Calculated properties

rhenium cluster containing 2 atoms, supported on platinum(111), energetically best arrangement flat on the substrate | r2SCAN+rVV10 (remark: the program warned about an electronic state) | shortest Re-Re bond length in the cluster: 2.25 Å | shortest distance to a surface Pt atom: 2.42 Å | Bader net charge on the supported cluster (positive = electron-deficient): 1.00 e | sum of the Hirshfeld spin moments of the cluster atoms: 0.0 μB | E_adh (vs. isolated cluster at its as-adsorbed geometry, positive if bound): 8.70 eV